DFT results

According to r²SCAN, the 14 non-hydroxyl O atoms (those within 4 Å of the defect) at interstitial H (charge -1; as a hydroxyl; nearest metals Ga at 2.5 Å, In at 2.7 Å, Ga at 2.8 Å, Ga at 3.0 Å and In at 3.1 Å) in amorphous InGaO_x (In/Ga = 1/2) (remark: not checked against measurements; a learned potential made the glass; metals trap two of the electrons, and in HSE06 such forms are almost never as stable as charge +1; without the cell's charged background, about 0.2 eV higher per unit of positive charge) has a mean initial-state O 1s binding-energy shift (relative to the same atoms without the defect) of -0.09 eV.

According to r²SCAN, the 11 O atoms (those within 4 Å of the defect) at an O vacancy (charge +2; the missing O was bonded to 3 In; nearest metals In at 2.0 Å, In at 2.5 Å, In at 3.4 Å, In at 3.5 Å and In at 3.7 Å) in amorphous InZnO_x (In/Zn = 2/1) (remark: not checked against measurements; a learned potential made the glass; without the cell's charged background, about 0.2 eV higher per unit of positive charge) has a mean initial-state O 1s binding-energy shift (relative to the same atoms without the defect) of 0.07 eV.

According to r²SCAN, the 18 O atoms (those within 4 Å of the defect) at an O vacancy with one H 2.3 Å away (charge -1; as H on metal; the missing O was bonded to 2 In and 2 Zn; the metals nearest to the vacant site are Zn at 1.6 Å, In at 1.8 Å, Zn at 1.9 Å, In at 2.3 Å and Ga at 3.4 Å) in non-crystalline InGaZnO4 formed by cooling at 270 kelvin per picosecond (remark: not checked against measurements; a learned potential made the glass; it may ionize in a larger cell; metals trap two of the electrons, and in HSE06 such forms are almost never as stable as charge +1; without the cell's charged background, about 0.2 eV higher per unit of positive charge) has a mean initial-state O 1s binding-energy shift (relative to the same atoms without the defect) of -0.14 eV.

According to r²SCAN, the 14 O atoms (those within 4 Å of the defect) at an O vacancy holding one H (charge -1; as H on metal; the missing O was bonded to 2 In and 2 Zn; nearest metals Zn at 1.9 Å, In at 1.9 Å, Zn at 2.4 Å, In at 2.6 Å and Zn at 3.0 Å) in amorphous In-Zn oxide (In:Zn = 1:2) (remark: not checked against measurements; a learned potential made the glass; it may ionize in a larger cell; metals trap two of the electrons, and in HSE06 such forms are almost never as stable as charge +1; without the cell's charged background, about 0.2 eV higher per unit of positive charge) has a mean initial-state O 1s binding-energy shift (relative to the same atoms without the defect) of -0.05 eV.

According to r²SCAN, the 11 O atoms (those within 4 Å of the defect) at an O vacancy (charge +2; the missing O was bonded to 1 Ga and 2 Zn; nearest metals Zn at 1.9 Å, Ga at 2.2 Å, Zn at 2.6 Å, Ga at 3.2 Å and Ga at 3.9 Å) in amorphous GaZnO_x (Ga/Zn = 1/2) (remark: not checked against measurements; a learned potential made the glass; includes a lasting rearrangement of the glass; without the cell's charged background, about 0.2 eV higher per unit of positive charge) has a mean initial-state O 1s binding-energy shift (relative to the same atoms without the defect) of 0.30 eV.

At the r²SCAN level, the 17 O atoms (those within 4 Å of the defect) at an O vacancy holding one H (charge -1; as H on metal; the missing O was bonded to 2 In, 1 Ga and 1 Zn; nearest metals In at 1.7 Å, Zn at 2.2 Å, Ga at 2.3 Å, In at 3.1 Å and Ga at 3.4 Å) in amorphous phase of In-Ga-Zn-O with 2:3:1 cation stoichiometry (remark: not checked against measurements; a learned potential made the glass; it may ionize in a larger cell; metals trap two of the electrons, and in HSE06 such forms are almost never as stable as charge +1; without the cell's charged background, about 0.2 eV higher per unit of positive charge) shows a mean initial-state O 1s binding-energy shift (relative to the same atoms without the defect) of 0.10 eV.

According to r²SCAN, the 10 O atoms (those within 4 Å of the defect) at an O vacancy holding one H (charge -1; as H on metal; the missing O was bonded to 2 Ga and 1 Zn; nearest metals Ga at 1.6 Å, Zn at 2.0 Å, Ga at 2.9 Å, Zn at 3.0 Å and Zn at 3.3 Å) in amorphous GaZnO_x (Ga/Zn = 1/5) (remark: not checked against measurements; a learned potential made the glass; metals trap two of the electrons, and in HSE06 such forms are almost never as stable as charge +1; without the cell's charged background, about 0.2 eV higher per unit of positive charge) has a mean initial-state O 1s binding-energy shift (relative to the same atoms without the defect) of -0.04 eV.

According to r²SCAN, the 19 O atoms (those within 4 Å of the defect) at an O vacancy with one H 3.5 Å away (charge -1; as H on metal; the missing O was bonded to 1 In and 3 Zn; the metals nearest to the vacant site are In at 1.6 Å, Zn at 1.9 Å, Zn at 2.6 Å, Zn at 2.6 Å and Zn at 3.0 Å) in amorphous InZnO_x (In/Zn = 1/5) (remark: not checked against measurements; a learned potential made the glass; metals trap two of the electrons, and in HSE06 such forms are almost never as stable as charge +1; includes a lasting rearrangement of the glass; without the cell's charged background, about 0.2 eV higher per unit of positive charge) has a mean initial-state O 1s binding-energy shift (relative to the same atoms without the defect) of -0.03 eV.